DFT results

[DD-r2SCAN] bixbyite Y2O3, vacant O site paired with a Ge substitutional on Y, lowest-energy configuration for each charge state (remark: not checked against measurements): lowest principal elastic dipole moment at charge +3 and E_F = E_v (positive sign: defect expands the lattice) = -11.5 eV, middle principal elastic dipole moment at charge +3, Fermi level at VBM (sign convention: positive expands the crystal) = -7.3 eV, largest eigenvalue of the defect force-dipole tensor at charge +3, with the Fermi level at the valence band edge (positive when the defect expands the lattice) = -3.1 eV
[PBEsol] cubic Sc2O3, vacant Sc site paired with a La substitutional on Sc, in the lowest-energy configuration along its migration path (remark: a rival form or path lies close; not checked against measurements): lowest principal elastic dipole moment at charge -3 and E_F = E_v (positive sign: defect expands the lattice) = 18.6 eV, middle principal elastic dipole moment at charge -3, Fermi level at VBM (sign convention: positive expands the crystal) = 28.8 eV, largest eigenvalue of the defect force-dipole tensor at charge -3, with the Fermi level at the valence band edge (positive when the defect expands the lattice) = 30.3 eV
[DD-r2SCAN] diamond cubic Si (space group Fd-3m, cubic), substitutional Zn paired with substitutional Se, lowest-energy configuration for each charge state: lowest eigenvalue of the elastic dipole tensor in charge state 0 (positive for lattice expansion) = 3.0 eV, middle principal value of the elastic dipole tensor P_ij at q = 0 (positive = expands the crystal) = 3.9 eV, largest principal value of the elastic dipole tensor in charge state 0 (positive for lattice expansion) = 3.9 eV
[r²SCAN] w-AlN, Hf substitutional on Al paired with a B substitutional on Al, lowest-energy configuration for each charge state (remark: not checked against measurements): lowest principal elastic dipole moment at charge +1 and E_F = E_v (positive sign: defect expands the lattice) = -5.6 eV, middle principal elastic dipole moment at charge +1, Fermi level at VBM (sign convention: positive expands the crystal) = -3.8 eV, largest eigenvalue of the defect force-dipole tensor at charge +1, with the Fermi level at the valence band edge (positive when the defect expands the lattice) = -0.2 eV